* emplectite CuBiS2, (100) slab, 15.4 Å thin film: PBEsol+D3 (remark: doubtful: it includes the strain energy of another functional's geometry) surface formation energy 0.73 J/m^2
* body-centered cubic Au, (001) slab, 14.9 Å thin film: DFT-PBE surface formation energy 1.01 J/m^2 [measured: Au (fcc, Fm-3m): mean surface energy = 1.4 J/m² (solid surface tension)]
* Cd2HgSTe2 (Imm2, No. 44), (010) slab, 6.7 Å thin film: PET-MAD-S 1.6+D3(BJ) (machine-learned potential) surface formation energy 0.39 J/m^2
* EuIn2Bi2 (P-3m1, No. 164), (10-10) slab, 13.9 Å thin film: PET-OMat-S (machine-learned potential) surface formation energy 0.44 J/m^2
* Na2CuO2 (Immm), (010) surface, 9.1 Å film: DFT-r2SCAN (remark: doubtful: it includes the strain energy of another functional's geometry) surface formation energy 0.72 J/m^2
* beta-PdCu, (110) slab, 8.5 Å thin film: DFT-r2SCAN (remark: doubtful: it includes the strain energy of another functional's geometry) surface formation energy 1.60 J/m^2
* B2 RuSi, (110) slab, 10.4 Å thin film: DFT-PBE surface formation energy 1.62 J/m^2
* KGdOSe (R3m, No. 160), (11-20) slab, 7.7 Å thin film: DFT-PBE surface formation energy 0.21 J/m^2
* HfTiAg (I4mm, No. 107), (100) slab, 4.6 Å thin film: PET-OMat-S (machine-learned potential) surface formation energy 1.71 J/m^2
* MoSi2-type Hf2Cu (I4/mmm, No. 139), (001) slab, 22.3 Å thin film: SevenNet-l3i5 (machine-learned potential) surface formation energy 1.65 J/m^2
* CsAsF6 (R-3, No. 148), (11-20) slab, 11.1 Å thin film: DFT-r2SCAN surface formation energy 0.10 J/m^2
* TiMoN2 (P-3m1, No. 164), (10-10) slab, 4.9 Å thin film: DFT (LDA) (remark: doubtful: it includes the strain energy of another functional's geometry) surface formation energy 2.32 J/m^2
* In2Hf2O7 (C2/m), (010) surface, 9.0 Å film: SevenNet-l3i5 (machine-learned potential) surface formation energy 0.82 J/m^2
* KAgSb2S4 (C2), (100) surface, 10.2 Å film: PBE+D3 (remark: doubtful: it includes the strain energy of another functional's geometry) surface formation energy 0.29 J/m^2
* SbTiO3 (R3m, No. 160), (11-20) slab, 8.5 Å thin film: DFT-PBEsol surface formation energy 0.29 J/m^2
* MgZnHF3 (Cmcm, No. 63), (110) slab, 9.0 Å thin film: DFT-PBE (remark: doubtful: it includes the strain energy of another functional's geometry) surface formation energy 0.67 J/m^2
* Pb6S3SeTe2 (P2/m), (110) surface, 11.5 Å film: DFT-PBE surface formation energy 0.29 J/m^2
* orthorhombic tridymite (SiO2) (C222_1, No. 20), (110) slab, 8.8 Å thin film: DFT-PBE surface formation energy 1.53 J/m^2 [measured: SiO2 (amorphous): mean surface energy = 0.27 J/m² (surface enthalpy)]
* alpha-Na2MgPb, (10-10) slab, 17.8 Å thin film: DFT-PBE surface formation energy 0.59 J/m^2
* rutile-type CrO2, (001) slab, 7.2 Å thin film: WC surface formation energy 1.91 J/m^2
* CuO (P42/mmc), (101) surface, 7.7 Å film: DFT-PBE surface formation energy 0.61 J/m^2
* rock-salt NbC (Fm-3m), (001) surface, 6.7 Å film: DFT-PBE (remark: doubtful: it includes the strain energy of another functional's geometry) surface formation energy 1.30 J/m^2 [measured: NbC (Fm-3m): mean surface energy = 2.35 J/m²]
* rock-salt InAs (Fm-3m), (001) surface, 14.1 Å film: PW91 surface formation energy 0.38 J/m^2 [measured: InAs (F-43m): surface energy = 0.43 J/m² (single crystal, (110) face, indentation)]
* Al2AsP (P3m1, No. 156), (11-20) slab, 3.9 Å thin film: rSCAN (remark: doubtful: it includes the strain energy of another functional's geometry) surface formation energy 0.71 J/m^2
* dhcp Al (P63/mmc), (0001) surface, 11.6 Å film: rSCAN surface formation energy 0.88 J/m^2 [measured: Al (Fm-3m): mean surface energy = 1.1 J/m² (300 K, approximate)]
* akimotoite (MgSiO3), (0001) slab, 18.3 Å thin film: DFT-r2SCAN surface formation energy 1.25 J/m^2
* Ir2Pd (I4/mmm), (100) surface, 6.9 Å film: PET-OMAD-S (machine-learned potential) surface formation energy 2.72 J/m^2
* NaCl, (110) slab, 18.1 Å thin film: DFT-r2SCAN (remark: doubtful: it includes the strain energy of another functional's geometry) surface formation energy 0.40 J/m^2 [measured: NaCl (Fm-3m): surface energy = 0.3 J/m² (in air, splitting)]
* Cu2O (Pn-3m, No. 224), (111) slab, 7.3 Å thin film: PBE+U surface formation energy 0.84 J/m^2
* TaW (Cmmm, No. 65), (010) slab, 18.5 Å thin film: EAM (force field) surface formation energy 2.26 J/m^2
* Hg2MgSeTe2 (I-4m2, No. 119), (100) slab, 4.6 Å thin film: PET-OMAD-S (machine-learned potential) surface formation energy 0.20 J/m^2
* LaRu2P2 (I4/mmm, No. 139), (101) slab, 11.3 Å thin film: DFT-PBE (remark: doubtful: it includes the strain energy of another functional's geometry) surface formation energy 1.47 J/m^2